First-principles data

r2SCAN run on hexagonal DyMgGa (P-62m) (remark: 4f moments left out) finished: magnetic moment per atom = 0.0 μ_B/atom
an optimally tuned hybrid (PBE-based) run on monoclinic LuYO2(O2) (Cm) finished: tuned SR EXX fraction = 34.0 %, quadratic spread of the Wannier function used to tune the functional = 1.97 Å²